Calculated properties

2H-MoS2 [P63/mmc], Pb on Mo's site, in the growth that favours it most; r2SCAN+rVV10 with HSE06 band edges; defect formation enthalpy with the Fermi energy at midgap 4.86 eV
In$_{3}$GaO$_{6}$ [No. 206], $\mathrm{Cl_{O}}$ center, at the allowed chemical potentials that minimize its formation energy; r2SCAN with HSE06 band edges (remark: further charges may be stable); defect formation enthalpy with the Fermi energy at midgap 0.53 eV
BaSr$_{2}$GaO$_{4}$F [No. 140], $\mathrm{Cl_{O}}$ center, at the allowed chemical potentials that minimize its formation energy; r2SCAN with HSE06 band edges; defect formation enthalpy with the Fermi energy at midgap 1.55 eV
Ag$_{2}$GeO$_{3}$ [No. 19], substitutional vanadium impurity at the germanium site, in equilibrium with the host's decomposition products; r2SCAN with HSE06 band edges; defect formation enthalpy with the Fermi energy at midgap 0.40 eV
Sr5Ga6O14 [P21/c], interstitial Sr, in the growth that favours it most; r2SCAN with HSE06 band edges (remark: further charges may be stable); defect formation enthalpy with the Fermi energy at midgap 0.98 eV
Al$_{5}$C$_{3}$N [No. 194], $\mathrm{B_{C}}$ center, Wyckoff site 2a, (x, y, z) = (0, 0, 0), atomic chemical potentials minimizing the defect formation energy; r2SCAN with HSE06 band edges (remark: further charges may be stable); defect formation enthalpy with the Fermi energy at midgap 0.36 eV
rhombohedral BaTiO$_{3}$, $\mathrm{Cu_{i}}$ center, at the allowed chemical potentials that minimize its formation energy; r2SCAN with HSE06 band edges (remark: further charges may be stable); defect formation enthalpy with the Fermi energy at midgap 2.77 eV
sillimanite (Al2SiO5) [Pnma], Ti on Al's site, site 4c at 0.15 0.25 0.36, in the growth that favours it most; r2SCAN with HSE06 band edges; defect formation enthalpy with the Fermi energy at midgap 0.21 eV
tetragonal Ba$_{2}$YTaO$_{6}$, $\mathrm{K_{Ba}}$ center, at the allowed chemical potentials that minimize its formation energy; r2SCAN with HSE06 band edges; defect formation enthalpy with the Fermi energy at midgap -0.54 eV
GaF$_{3}$ [No. 167], $\mathrm{Mg_{Ga}}$ center, at the allowed chemical potentials that minimize its formation energy; r2SCAN with HSE06 band edges (remark: further charges may be stable); defect formation enthalpy with the Fermi energy at midgap 0.26 eV
Sr2Bi2O5 [P21/m], Bi on Sr's site, site 2e at 0.11 0.25 0.15, in the growth that favours it most; r2SCAN with HSE06 band edges (remark: further charges may be stable); defect formation enthalpy with the Fermi energy at midgap 0.23 eV
HfW2O8 [P213], V on Hf's site, in the growth that favours it most; r2SCAN with HSE06 band edges; defect formation enthalpy with the Fermi energy at midgap 0.90 eV